Calculated properties

a-In-Zn-O (cation ratio In:Zn = 2:1), O atom (bonded to 3 In and 1 Zn; 3.65 Å from the defect) at an O vacancy holding two H (charge +2; as one H on metal and a hydroxyl; the missing O was bonded to 1 In and 2 Zn; nearest metals Zn at 1.7 Å, In at 2.1 Å, Zn at 2.5 Å, In at 3.4 Å and In at 3.5 Å) | r²SCAN (remark: not checked against measurements; a learned potential made the glass; without the cell's charged background, about 0.2 eV higher per unit of positive charge; with the core hole its sign may differ) | O 1s binding energy shift in the initial-state approximation, relative to the O mean in the pristine film: 0.41 eV | O 1s binding energy shift in the initial-state approximation, relative to the same atom without the defect: 0.02 eV
an O vacancy near the interface of amorphous HfO2 on amorphous SiO2 (model 2), 5.3 Å into the amorphous SiO2 from interface 1, total charge 0, reaction: Si-Si + H2O → Si-OH + H-Si | HSE06 (remark: one path at one site in one model; not checked against measurements) | barrier for the forward reaction: 1.00 eV | activation energy for the reverse reaction, Ea,r: 2.70 eV | EFS − EIS: -1.70 eV
a-Ga-Zn-O (cation ratio Ga:Zn = 1:1), O atom (neighbours Ga at 1.83 Å (which has 4 O), Zn at 1.93 Å (4 O), Ga at 2.04 Å (5 O)), quenched structure 7, no defects, broadening of 1 eV, energy axis shifted so the ZnO peak matches experiment | r²SCAN with a full core hole (remark: such values missed their lab check; a learned potential made the glass) | X-ray absorption onset E_onset at the O K edge (0.25 Mb criterion): 532.22 eV | O K-edge XAS intensity-weighted average energy (IWAE, 528–548 eV): 538.71 eV | O K-edge XAS peak position (1st of 2 peaks): 534.1 eV | absorption peak position E_peak at the O K edge (peak 2 of 2): 541.1 eV
transition state of the gas-phase reaction Al(CH3CH(CH3)O)(CH3)2 + Si(NH2)(OSiH3)3 → Al(CH3CH(CH3)O)(CH3)(NH2) + Si(CH3)(OSiH3)3, singlet path; second reactant: a molecular model of an amino group on oxide; surface modeled: silicon oxynitride | ωB97X-D3(BJ) | abs(ν_imag): 60 cm-1 | Al–Si distance for the extra bond between the two reactants: 2.65 Å | Mayer bond order (MBO) of the additional Al–Si bond linking the reactants: 0.20 | Hirshfeld partial charge summed over the first reactant's atoms: 0.19 e
gaseous SnF3Br, name: bromotrifluorotin | binary-encounter-Bethe (BEB) theory on G0W0 levels//ωB97X-D3(BJ) (remark: this method missed its lab check) | peak electron-impact total ionization cross section (TICS): 9.89 Å²
reaction Mo(CH2CHCH2)Cp(CO)2* → Mo(CH2CHCH2)(CO)2* + (Cp)* on Mo(321) | RPBE//rev-vdW-DF2 | transition-state energy referenced to the vapour-phase reactant: -1.91 eV
Mn in place of one Cu atom 1.8 Å below the Cu(100) surface | r²SCAN+rVV10 on rescaled rev-vdW-DF2 geometries (remark: the same calculation in rev-vdW-DF2 missed its lab check on pure metals) | substitution energy E_sub (references: gas-phase Mn atom, bulk solid Cu): -3.41 eV | segregation energy E_seg with respect to the same type of site at a depth of 5.4 Å (negative if this site is favoured): -0.05 eV
diffusion of the Si vacancy along the coincidence interface of tetragonal MoSi2(110) with N-terminated TiN(111), 4:9 supercell match, relative rotation 0.1°, with the strain (0.9% and 0.6%) applied to TiN | r²SCAN (remark: this method missed its lab check; an idealized interface) | migration barrier in the easiest direction minus the bulk's, plus the segregation energy: -0.63 eV
Si(100)-(2×1), with one Cl on each dimer atom, surface Si atom (bonded to Cl and 2 Si, and to O of the adsorbate; 1.9 Å below the adsorbate-free surface's top heavy atom; one of 2 alike) beside reacted SOCl2 (split into Cl2S (with no bond to the surface) and O (on Si)), coverage 0.85 per nm² | r²SCAN+rVV10 (remark: other products may be lower) | bond length d(Si-Cl): 2.04 Å | d_Si-Si: 2.35 Å | Si(surface)-O(adsorbate) bond distance: 1.64 Å
reaction Pt(MeCp)* + O* → Pt(cyclo[C(CH2)CHCHCHCH])* + OH* on Pt(111) | r²SCAN+rVV10//rev-vdW-DF2 (remark: the same calculation in rev-vdW-DF2 missed its lab check; the barrier may be too low, as DFT didn't follow the whole path) | ΔE‡ from the separately adsorbed reactants: 1.05 eV
monoclinic ZrO2 (space group P21/c), interstitial O next to interstitial O, charge +1, at a 3-fold site of O, C1 symmetry, local vibrational mode: the 2nd highest of 2, mainly a stretch of O-O | HSE06 at r²SCAN's lattice (remark: its lab check passed, but had no case like this) | harmonic vibrational wavenumber: 1003 cm-1
Re_i in amorphous Ti47N33O20, initially placed in the largest voids and relaxed, averaged over sites | r²SCAN (remark: this method missed its lab check; a learned potential made the glass; a lower path may be missing; other atoms move most in some hops; single hops understate the barrier to diffusion) | lowest barrier for a single hop: 2.02 eV | solution energy at the transition state of the lowest-barrier hop (bulk Re reference): 4.06 eV
zinc-blende GaP (space group F-43m), N on P's site next to Si on Ga's site, charge 0, spin 1/2, about Cs symmetry, nucleus: Ga with 1 N at 2.14 Å and 3 P at 2.39 to 2.40 Å, 3.32 Å from the atom with the most spin, mean of 2 alike | DD-PBE0 on HSE06 geometries (remark: probably depends on the cell's size) | net unpaired spin inside the atomic Voronoi polyhedron: 0.078 electrons
GaN, calcium atom occupying a gallium lattice site complexed with an interstitial fluorine atom, charge -2, Cs symmetry, local vibrational mode: the 6th highest of 8 found about its light atoms, in a phonon gap | r²SCAN (remark: further local modes may be missing) | inclination to the c axis of the motion of the fluorine atom in the defect: 56 degrees
N replacing Si near the interface of Si3N4 on Si(001), 9.0 angstroms inside the silicon from interface 2 | r²SCAN (remark: one site in one model; one charge is only metastable; the same calculation in HSE06 missed its lab check) | +1/0 trap level above the silicon valence band edge: -0.14 eV
hexagonal Ru (space group P6_3/mmc), cleavage along a (0001) plane doped with V at Ru sites, V coverage 3.95 atoms nm⁻² or 1 per 4 primitive 1×1 cells, no net cell charge, cleavage through a 2.13 Å interlayer gap | r²SCAN+rVV10 on r²SCAN geometries (remark: not checked against measurements; r2SCAN probably overstates the clean faces' magnetism) | change in rigid work of separation per V atom relative to the pure crystal: 0.05 eV | σ_max of the rigid traction–separation curve (estimated at the r²SCAN peak position): 42.0 GPa | relative change in peak traction compared with the pure crystal, estimated at the r2SCAN peak opening: 0.1 %
Al2O3(1-102) (α phase, clean surface), etch step (*F)2(*O)(*OH)2AlF → the surface without it + AlF3(g) (AlF3 leaving; once the site has reacted with 3 HF), simulation cell of 1.22 nm² | HSE06-D3(BJ)//r²SCAN+rVV10 | calculated thin-slab energy gap before the reaction step, taking surface states into account: 5.81 eV | highest occupied level of the slab relative to the vacuum level before reaction: -7.62 eV | energy of the lowest unoccupied state of the initial slab, referenced to vacuum: -1.81 eV
gas-phase ligand exchange between IrCl3 and SiH2I2 to form IrCl2I and SiH2ClI | CCSD(T)//ωB97X-D3(BJ) (remark: not checked against measurements; strong spin-orbit coupling is left out) | enthalpy of reaction at 298 K: -73.1 kJ/mol
perovskite BaZrO3 with 2 Bi for Ba and 1 Ba vacancy in 8 formula units, lowest arrangement found, stress-free, space group P4mm, pseudocubic axes a ≤ b ≤ c | LDA (remark: the same calculation in r2SCAN+rVV10 missed its lab check) | soft TO mode frequency for E ∥ a: 102 cm-1 | soft-mode frequency along the b axis: 102 cm-1 | frequency of the soft mode polarized along c: 229 cm-1 | a-axis soft-mode contribution normalized to the a-axis ionic dielectric constant: 0.11 | soft-mode fraction of the ionic dielectric constant along b: 0.11 | relative contribution of the soft mode to the lattice dielectric constant along c: 0.23
Ge (space group Fd-3m), ordered alloy with Sn on 1 of 16 Ge sites, neutral Ge15Sn cell of symmetry F-43m, in shear on (111) along [11-2], other stresses relaxed | r²SCAN | Cauchy shear stress at 1.4% shear strain: 0.58 GPa | Cauchy shear stress at 3.5% shear strain: 1.44 GPa | Cauchy shear stress at 7% shear strain: 2.70 GPa | Cauchy shear stress at 10.5% shear strain: 3.73 GPa | Cauchy shear stress at 14% shear strain: 4.51 GPa | Cauchy shear stress at 17.5% shear strain: 5.12 GPa
(101) face of alpha-cristobalite SiO2 carrying 4.9 hydroxyls per square nanometre as single silanols, Ga atom (bonded to 3 Cl, and to O of the surface) of intact adsorbed Ga2Cl6, areal coverage of 0.61 per square nanometer | r²SCAN on r²SCAN+rVV10 geometries (remark: partly dissociated, with a bond stretched by over 18%) | Bader charge on Ga in the ground state: 1.67 e | q_Bader(Ga) with the core hole (hole charge included): 1.98 e | Bader electron gain ΔN of the adsorbate in response to core ionization (overestimates the transferred charge): 0.12
monoclinic Ga2O3, indium atom occupying a gallium lattice site complexed with a gallium monovacancy, charge -1, spin 1, on the Ga site with 4 O at a mean 1.84 Å and the Ga site with 6 O at a mean 2.00 Å, about Cs symmetry, nucleus: Ga with 6 O at 1.97 to 2.00 Å, part of the defect, 3.78 Å from the atom with the most spin | HSE06 | ⁶⁹Ga quadrupolar coupling constant CQ: 11.0 MHz | nuclear quadrupole coupling asymmetry η: 0.52 | net unpaired spin inside the atomic Voronoi polyhedron: -0.001 electrons
WF6 adsorbed on amorphous Ta2O5 with 4.7 OH per nm², coverage 0.79 per nm², intact | RPBE-D3//r²SCAN+rVV10 (remark: not checked against measurements; one small patch, and a learned potential made the glass; the surface is metastable, as it has a lower form) | ΔE_ads (negative means binding): -0.78 eV
AlH3(N(CH3)3) adsorbed on Al/Sc-terminated Al3Sc(111) precovered with 7.7 Br per nm², in-plane cell area 1.16 nm² | optB88-vdW//rev-vdW-DF2 (remark: a rough estimate, and no saddle; the path's top lies elsewhere) | molecular penetration barrier of the covering layer, gas-phase reference: 0.24 eV